Calculated properties

At the DFT (PBEsol) level, AlGe2Sb [I-42d, #122] (+1.6% biaxial strain parallel to (001)) shows an energy relative to the unstrained cell of 3.770 meV/atom and a mean in-plane stress, positive in tension of 1.393 GPa.
According to PBEsol+D3(BJ)+SOC, ordered In0.25Al0.75P0.5Sb0.5 [R3m, #160] (+0.5% biaxial strain parallel to (0001)) has a volume of 25 Å³ per atom.
According to r²SCAN+rVV10, Al3Pt [Pm-3m, #221] has a density of states within about 0.2 eV of the Fermi level of 0.424 states/eV per atom and a mean Fermi velocity of 6.786 10⁵ m/s.
At the HSE06 hybrid DFT level, Sr2Zn2O2SeTe [P3m1, #156] shows a computed smallest direct gap of 1.947 eV.
At the r²SCAN+SOC level, HfCuSn [P4/nmm] shows a volume of 19 Å³ per atom.
At the HSE06 hybrid DFT level, Ir3Ru [P4/mmm, #123] shows a volume of 14 Å³ per atom.
According to HSE06+BSE, NaZnAsO4 [I-4, #82] has a binding energy of the lowest direct exciton of 1.010 eV and a refractive index at 589 nm with excitons of 1.756.
At the DFT-LDA level, Ru5Ge [P-3m1] shows a formation energy of 0.2 eV per atom.